Computed values

According to r²SCAN, SrPtIn$_2$ (Cmcm) has an interband ε2 (0.5 eV) of 56, an interband ε2 (0.75 eV) of 31, an interband ε2 (1 eV) of 28, an interband ε2 (1.25 eV) of 19, an interband ε2 (1.5 eV) of 22 and an interband ε2 (2 eV) of 14.

According to r²SCAN, NdAgPb (P6$_3$mc) has an interband ε2 (0.5 eV) of 4.0, an interband ε2 (0.75 eV) of 15, an interband ε2 (1 eV) of 23, an interband ε2 (1.25 eV) of 19, an interband ε2 (1.5 eV) of 21 and an interband ε2 (2 eV) of 27.

At the r²SCAN level, cubic perovskite CsEuF$_3$ shows an interband ε2 (3 eV) of 0.16 and an interband ε2 (5 eV) of 0.15.

According to r²SCAN, Cu$_3$TeS$_4$ (Pmn2$_1$) has an interband ε2 (0.5 eV) of 13, an interband ε2 (0.75 eV) of 4.3, an interband ε2 (1 eV) of 6.2, an interband ε2 (1.25 eV) of 18, an interband ε2 (1.5 eV) of 14 and an interband ε2 (2 eV) of 15.

According to r²SCAN, Ti$_2$RhZn (P4/mmm) has an interband ε2 (3 eV) of 13 and an interband ε2 (5 eV) of 9.3.

According to r²SCAN, Ti$_5$Ge$_2$Bi (I4/mcm) has an interband ε2 (0.5 eV) of 57, an interband ε2 (0.75 eV) of 33, an interband ε2 (1 eV) of 24, an interband ε2 (1.25 eV) of 21, an interband ε2 (1.5 eV) of 20 and an interband ε2 (2 eV) of 18.

At the r²SCAN level, V4InC2P (P-6m2) shows an interband ε2 (0.5 eV) of 40, an interband ε2 (0.75 eV) of 27, an interband ε2 (1 eV) of 29, an interband ε2 (1.25 eV) of 30, an interband ε2 (1.5 eV) of 32 and an interband ε2 (2 eV) of 21.

At the r²SCAN level, eta-W$_4$Ni$_2$C shows an interband ε2 (3 eV) of 20 and an interband ε2 (5 eV) of 14.

According to r²SCAN, LaPt2Ge (Pnma) has an interband ε2 (0.5 eV) of 38, an interband ε2 (0.75 eV) of 28, an interband ε2 (1 eV) of 28, an interband ε2 (1.25 eV) of 29, an interband ε2 (1.5 eV) of 24 and an interband ε2 (2 eV) of 25.

At the r²SCAN level, LiLaGe (P-62m) shows an interband ε2 (3 eV) of 14 and an interband ε2 (5 eV) of 5.5.

According to r²SCAN, CaTaIr$_2$Al (I-4m2) has an interband ε2 (3 eV) of 13 and an interband ε2 (5 eV) of 9.1.

At the r²SCAN level, Ca3Pd7In2 (R-3m) shows an interband ε2 (0.5 eV) of 82, an interband ε2 (0.75 eV) of 55, an interband ε2 (1 eV) of 39, an interband ε2 (1.25 eV) of 27, an interband ε2 (1.5 eV) of 19 and an interband ε2 (2 eV) of 16.

According to r²SCAN, ZrNi$_2$ (Cmcm) has an interband ε2 (0.5 eV) of 90, an interband ε2 (0.75 eV) of 55, an interband ε2 (1 eV) of 42, an interband ε2 (1.25 eV) of 43, an interband ε2 (1.5 eV) of 33 and an interband ε2 (2 eV) of 23.

At the r²SCAN level, Ba$_2$AgZn$_4$In$_3$ (P-4m2) shows an interband ε2 (3 eV) of 10 and an interband ε2 (5 eV) of 4.6.

At the r²SCAN level, La$_4$Pt$_2$Ga$_5$ (P2/m) shows an interband ε2 (0.5 eV) of 97, an interband ε2 (0.75 eV) of 61, an interband ε2 (1 eV) of 41, an interband ε2 (1.25 eV) of 31, an interband ε2 (1.5 eV) of 24 and an interband ε2 (2 eV) of 15.

At the r²SCAN level, NiInNbSe$_3$ (P2$_1$/m) shows an interband ε2 (3 eV) of 12 and an interband ε2 (5 eV) of 10.